| Compound | Space group | Case | Method | Result | experimental value |
|---|---|---|---|---|---|
| CuGaO2 (copper gallium oxide) | P3m1 | - | PBE+U | electronic density of states near the Fermi level (within about 0.2 eV) 0.245 states/eV per atom; average Fermi velocity 1.761 10⁵ m/s; spin polarization near the Fermi level -47.00 %; maximum site-projected spin moment 0.087 μB | - |
| rock-salt YAs | Fm-3m | - | revTPSS | electronic density of states near the Fermi level (within about 0.2 eV) 0.110 states/eV per atom; G_VRH 54.64 GPa; modulus of elasticity (Hill average) 133.3 GPa; C11 195.8 GPa; C12 21.16 GPa; C44 39.55 GPa | - |
| Fe-Pd compound FePd | R-3m | biaxially strained by -3% in the (10-10) plane, cell otherwise fixed | WC | electronic density of states near the Fermi level (within about 0.2 eV) 0.862 states/eV per atom; average Fermi velocity 3.845 10⁵ m/s; spin polarization near the Fermi level -68.32 %; maximum site-projected spin moment 2.903 μB | unstrained FePd (CuAuI type, P4/mmm): ordered moment 2.85 μB (for Fe) |
| HfWNb2Si4 (hafnium tungsten niobium silicide) | Pmmm | external pressure of 20 GPa | GGA-PBE | electronic density of states near the Fermi level (within about 0.2 eV) 0.472 states/eV per atom | - |
| AgInB2C2 | P-3m1 | external pressure of 3 GPa | PW91 | electronic density of states near the Fermi level (within about 0.2 eV) 0.188 states/eV per atom | - |
| Li-In-Bi compound Li3In2Bi2 | C2/m | - | PBEsol+SOC | electronic density of states near the Fermi level (within about 0.2 eV) 0.297 states/eV per atom | - |
| fluorite-type CoSi2 | Fm-3m | +4.5% shear strain between [110] and [001] | GGA-PBEsol | electronic density of states near the Fermi level (within about 0.2 eV) 0.358 states/eV per atom; average Fermi velocity 7.130 10⁵ m/s | - |
| ordered Ge0.5Si2.5C | Pmm2 | (001)-plane biaxial strain: +1% | DFT-LDA | electronic density of states near the Fermi level (within about 0.2 eV) 0.063 states/eV per atom | - |
| Rh-Cu-Al compound RhCuAl2 | P4mm | biaxially strained by +2% in the (001) plane, cell otherwise fixed | GGA-PBE | electronic density of states near the Fermi level (within about 0.2 eV) 0.463 states/eV per atom; average Fermi velocity 4.790 10⁵ m/s; elastic strain energy 8.543 meV per atom | - |
| Mg-Pd-Zn compound Mg2PdZn | P4/mmm | uniaxial ε_[110] = -3%, ε_⊥ = 0 | DFT-LDA | electronic density of states near the Fermi level (within about 0.2 eV) 0.292 states/eV per atom; σ_uniaxial (tensile > 0) -5.524 GPa | - |
| NiFe | Pm-3m | - | GGA-PBE | electronic density of states near the Fermi level (within about 0.2 eV) 1.600 states/eV per atom; spin polarization near the Fermi level -80.97 %; maximum site-projected spin moment 2.835 μB | Fe0.5Ni0.5 (alloy, Fm-3m): ordered moment 2.6 μB (for Fe, neutron diffraction and magnetometry) |
| HfWCSi | R3m | (0001)-plane biaxial strain: +0.8% | r²SCAN | electronic density of states near the Fermi level (within about 0.2 eV) 0.207 states/eV per atom; average Fermi velocity 3.569 10⁵ m/s; elastic strain energy 1.326 meV per atom; half-trace of the in-plane stress tensor (compression negative) 2.187 GPa | - |